First-principles data

PBEsol + harmonic transition-state theory on rescaled r2SCAN geometries and vibrations predicts that interstitial P diffusion in W in Im3̄m (at 1 bar P2, assuming a dilute solution and no compound formation) (remark: not checked against measurements; the barrier differs much at the rougher settings that chose the path) has a log₁₀[Φ/(atoms m⁻¹ s⁻¹)] at 100 °C of -48.2, a log₁₀[Φ/(atoms m⁻¹ s⁻¹)] at 400 °C of -19.3 and a log₁₀[Φ/(atoms m⁻¹ s⁻¹)] at 800 °C of -5.8. harmonic transition-state theory on rev-vdW-DF2 gives the surface step MoO₂(CH₃)Cl* + H* → MoO₂Cl* + CH₄* on the (111) face of molybdenum (remark: this method missed its lab check on barriers) a log10 of the forward rate coefficient in s⁻¹ per surface site at 200 °C, for unit coverages of the reactants of 3.8, a log10 of the forward rate coefficient in s⁻¹ per surface site at 300 °C, for unit coverages of the reactants of 5.6, a log10 of the forward rate coefficient in s⁻¹ per surface site at 400 °C, for unit coverages of the reactants of 6.8 and a log10 of the reverse rate constant in s⁻¹ at 300 °C, per site at unit coverages of 4.7. r2SCAN+rVV10 gives a vacuum-separated HfO₂ (010) slab containing 7 cation planes and constructed from the non-centrosymmetric orthorhombic structure (space group Pca2_1) (polar axis ∥ c, adsorbate-free) (remark: not checked against measurements) an average bond length d_avg of O coordinated to 2 metal atoms at the surface with lower E_vac of 2.02 Å, a mean Bader partial charge of O with cation coordination number 2 at the lower-vacuum-level termination of -1.28 e, an average bond length d_avg of O coordinated to 3 metal atoms at the surface with lower E_vac of 2.07 Å and a mean Bader partial charge of O with cation coordination number 3 at the lower-vacuum-level termination of -1.29 e. r2SCAN + Landauer transport gives Mn at the Σ7 [0001] symmetric tilt grain boundary with (213̄0) boundary plane in hcp Ru (substitutional (Ru replaced), solute loading 1.64 atoms per nm²) (remark: this method missed its lab check on pure metals' clean boundaries; what a magnetic solute adds depends strongly on the functional; may not be converged) a Δγ_GB (specific resistance change from the clean GB) of 0.12 fΩ m², an area-normalized resistance of 0.696 fΩ m², a mean electron reflectivity of 50.5 % and a G/A (Landauer) of 0.7258 ×10¹⁵ S/m². PBEsol on r2SCAN geometries predicts that the coherent twin boundary on (111) in Pd in Fm-3m (remark: not checked against measurements) has a planar fault energy of 80.0 mJ/m². HSE06 + Boltzmann transport with a constant mean free path predicts that TaPt₃ in P2₁/m (crystal structure from r²SCAN, cell edges a, b, c in order of increasing length) (remark: not checked against measurements) has an orbital MR (B ⊥ I, Bλ = 100 T nm, three-axis average) of 1.5 %, an orbital MR (B ⊥ I, Bλ = 1000 T nm, three-axis average) of 41 %, a three-axis-averaged longitudinal orbital magnetoresistance at Bλ = 100 T·nm of 0.67 % and a three-axis-averaged longitudinal orbital magnetoresistance at Bλ = 1000 T·nm of 17 %. r2SCAN meta-GGA predicts that an O atom (neighbours Ga at 1.83 Å (which has 3 O), Ga at 1.88 Å (5 O), Ga at 1.98 Å (5 O); 2.91 Å from the defect) at an O vacancy (charge +1; the missing O was bonded to 3 Ga; nearest metals Ga at 1.9 Å, Ga at 2.2 Å, Ga at 2.6 Å, Ga at 2.7 Å and Ga at 2.9 Å) in amorphous Ga2O3 (remark: not checked against measurements; a learned potential made the glass; this form is never the stable one in HSE06) has a ¹⁷O isotropic hyperfine coupling constant of -39.6 MHz, a ¹⁷O hyperfine principal value (smallest in magnitude) of -26.5 MHz, a principal ¹⁷O hyperfine coupling constant of intermediate magnitude of -26.9 MHz and a largest-magnitude principal value of the ¹⁷O hyperfine tensor of -65.4 MHz. r2SCAN meta-GGA predicts that a Si vacancy with added 4 H near the interface of SiO2 on Si(001) (model 3) (3.4 Å on the silicon side of interface no. 1) (remark: one site in one model; includes a wider rearrangement of the stack; not checked against measurements) has a binding energy (positive if bound) relative to 4 separate atoms of interstitial H 8.3 Å into the Si (Fermi level at the CBM of Si) of 8.16 eV. HSE06 on r2SCAN geometries predicts that a Ga atom (bonded to 4 O; 3.69 Å from the defect) at an O vacancy (charge 0; the missing O was bonded to 1 In, 1 Ga and 2 Zn; nearest metals Ga at 1.7 Å, Zn at 1.7 Å, In at 2.6 Å, Zn at 2.8 Å and Ga at 3.7 Å) in amorphous InGaZnO4 (cooled at 3 K/ps) (remark: such values missed their lab check; a learned potential made the glass) has a nuclear quadrupole coupling constant C_Q of ⁷¹Ga of 5.7 MHz. B3LYP-D4/C-PCM gives the second transition state in the aqueous cleavage of the In-N bond of In(OH)2(H2O)-NHIn(OH)2(H2O) (a cluster model of InN) by HF (3 further explicit waters, etchant at 1 mol/L, a path on which the metal first binds the new group; at this point: In-N breaks and H transfer) an In–N_LG distance (LG: leaving group) of 2.940 Å and a magnitude of the imaginary vibrational frequency of 161 1/cm. scalar-relativistic r2SCAN gives a two-atom system of uncharged Ti and Te in free space (putative electronic ground state) a splitting between the two lowest-energy electron configurations found (R = 1.3 Å) of 0.17 eV, a splitting between the two lowest-energy electron configurations found (R = 1.4 Å) of 0.36 eV, a splitting between the two lowest-energy electron configurations found (R = 1.5 Å) of 0.04 eV, a splitting between the two lowest-energy electron configurations found (R = 1.6 Å) of 0.26 eV, a splitting between the two lowest-energy electron configurations found (R = 1.8 Å) of 0.82 eV and a splitting between the two lowest-energy electron configurations found (R = 2.2 Å) of 0.87 eV. r2SCAN ΔSCF on r2SCAN+rVV10 geometries predicts that a surface Rh atom (bonded to 9 Rh, and to F of the adsorbate; 0.1 Å above the adsorbate-free surface's top heavy atom; one of 3 alike) beside intact adsorbed TiF4 on pristine Rh(111) (adsorbed at a surface density of 1.01 × 10¹⁴ per cm²) (remark: its lab check passed, but had no case like this) has a BE(Rh 3d5/2) relative to the Fermi edge with single-line experimental calibration of 306.97 eV, a Rh 3d5/2 binding energy shift relative to the substrate peak of -0.25 eV, an initial-state Rh 3d5/2 chemical shift referenced to the substrate signal of -0.28 eV and a final-state relaxation term in BE(Rh 3d5/2) − BE(substrate Rh 3d5/2) of 0.03 eV.